Computed values

Within r2SCAN, Fe7Sc4Ge6 in Im-3m is found to have a mean Bader basin volume V_Bader of Sc of 10.5 Å^3, a mean Bader basin volume V_Bader of Fe of 13.9 Å^3 and a mean Bader basin volume V_Bader of Ge of 18.7 Å^3. Within r2SCAN, InAu2Sr in P63/mmc is found to have an In quadrupolar coupling magnitude of 278 MHz and a position of the highest-frequency peak in the indium NQR spectrum of 46.4 MHz. ZnHfSc2N in P4/mmm was studied in r2SCAN, where its reflectance at a wavelength of 450 nm equals 53 %, its reflectance at a wavelength of 550 nm equals 52 %, its reflectance at a wavelength of 633 nm equals 45 % and its reflectance at a wavelength of 650 nm equals 46 %. C12H12AgNO3S in P21 was studied in r2SCAN+rVV10, where its splitting of the top two valence bands equals 0.04 eV. Within r2SCAN+U shifted to the HSE06 gap, VY3Li4O8 in C2 is found to have a 589 nm refractive index for polarization 21° off the c-axis of 1.87, an index of refraction along b at a wavelength of 589 nm of 1.87 and an index of refraction at 589 nm along a principal axis tilted 19° from a of 1.89. Al8La3Ca in R3m was studied in r2SCAN, where its shear modulus equals 46.5 GPa, its Young's modulus (Y) equals 113 GPa, its Poisson's ratio (μ) equals 0.22, its mass per unit volume equals 4.21 g/cm³, its B equals 67.3 GPa and its universal anisotropic index equals 0.04. Within r2SCAN, IrAgRbF6 in C2 is found to have a mean atomic spin moment of iridium including its induced spin density of 1 μB. Within r2SCAN+U, V4MgO10 in Pm is found to have a paramagnetic Curie–Weiss temperature of -78 K. InHf6Mg in P4/mmm was studied in r2SCAN, where its CIE L* equals 81, its a* coordinate in CIELAB color space equals -1, its CIELAB b* equals 6 and its colour coordinate C* (CIELAB) equals 6. PdLa2Ge in Amm2 was studied in r2SCAN, where its Ge quadrupolar coupling magnitude equals 23.8 MHz and its position of the highest-frequency peak in the germanium NQR spectrum equals 3.80 MHz. Within r2SCAN+rVV10, C12H14Cu3N16O6 in P-1 is found to have an atomic volume of 10 A^3/atom. Within r2SCAN+U+rVV10, MnLiCs2Br6 in P-3m1 is found to have a D(E_F) of 0.26 per eV per atom. AuAg2Mg4 in R-3m was studied in r2SCAN, where its average Bader charge of Mg equals 1.51 e, its average Bader charge of Ag equals -1.95 e and its average Bader charge of Au equals -2.16 e. V3CrAl2 in Cmmm was studied in r2SCAN, where its theoretical E_gap equals 0.0 eV. H6O2HfF6 in C2/c was studied in r2SCAN+rVV10, where its atomic volume equals 9 A^3/atom. Within r2SCAN, Cr2C in P-3m1 (remark: With all its spins parallel, the crystal lies 56 meV per spin above this order in r2SCAN, which is far less than in the model. So its spins don't follow the model, and none of these values can be relied on) is found to have a mean atomic spin moment of chromium including its induced spin density of 1.32 μB. Within r2SCAN+rVV10, CdCaBaBr6 in P-31c is found to have a splitting of the top two valence bands of 0.00 eV. Within r2SCAN+rVV10 shifted to the HSE06 gap, RbAuPSe2S in C2/m is found to have an index of refraction at 589 nm along a principal axis tilted 13° from a of 2.45, a 589 nm refractive index for polarization 12° off the c-axis of 2.62 and an index of refraction along b at a wavelength of 589 nm of 2.83. RuRb2O2F4 in C2/m was studied in r2SCAN + SOC, where its SOC-induced valence-band spin splitting equals 0.00 meV, its spin-splitting parameter α of the valence band equals 0.00 eV Å, its conduction-band spin splitting Δ_c equals 0.00 meV and its linear spin-splitting coefficient of the conduction band equals 0.00 eV Å. Within HSE06, K2Cu2S3O12 in P212121 is found to have a maximum absolute local magnetic moment on Cu (atomic-sphere integration) of 0.79 μB. InScMgTe3 in Cmcm was studied in r2SCAN+rVV10 shifted to the HSE06 gap, where its static index of refraction (electronic only) equals 3.17, its high-frequency dielectric constant equals 10.1, its 589 nm refractive index equals 4.08, its static electronic birefringence equals 0.051, its birefringence at a wavelength of 589 nm equals 0.255 and its energy at which direct absorption first reaches 1 per micrometre equals 1.86 eV. IrScGe in Pnma was studied in r2SCAN, where its ε_2^inter(3 eV) equals 15 and its ε_2^inter(5 eV) equals 11. SnCuTb3Se7 in P63 was studied in r2SCAN, where its electron DOS mass m_de equals 0.97 m_0, its 300 K effective density of conduction-band states N_C equals 2.4e+19 cm⁻³, its energy separation to the next conduction band equals 0.43 eV, its effective mass of a hole (m*_h) equals 0.96 m_0, its valence band DOS mass equals 1.6 m_0 and its valence band effective density of states N_v at 300 K equals 5.1e+19 cm⁻³. Sc3S4 in C2/m was studied in r2SCAN, where its D(E_F) equals 0.38 per eV per atom.